HSE06 predicts that the (100) face of Nb3MoCN2 (No. 71) (d_slab = 10.9 Å) has an E_vac − E_F of 3.29 eV. r2SCAN gives the (110) face of Fe5WSi4 (No. 123) (d_slab = 5.8 Å) an E_vac − E_F of 4.82 eV. BEEF-vdW predicts that the (11-20) face of Ba2Pt6GaAs (No. 166) (d_slab = 13.4 Å) has an E_vac − E_F of 4.48 eV. r2SCAN predicts that the (11-20) face of Ir3Co (No. 187) (d_slab = 6.7 Å) (remark: doubtful) has an E_vac − E_F of 4.74 eV. optB86b-vdW predicts that the (11-20) face of Ru3Ni (No. 187) (d_slab = 8.0 Å) has an E_vac − E_F of 4.68 eV. GAM gives a Cl-for-S substitution (Cl_S) (next to 3 W) in a sheet of TaW2SnS8 (on 1 of 32 sublattice sites) (remark: doubtful) an E_vac − E_F of 5.73 eV. HISS gives the (101) surface of Ti3MoCo2 (P4/mmm) (11.4 Å film) an E_vac − E_F of 3.92 eV. PBEsol predicts that the (101) face of BaYCo4P4 (No. 123) (d_slab = 10.6 Å) has an E_vac − E_F of 4.49 eV.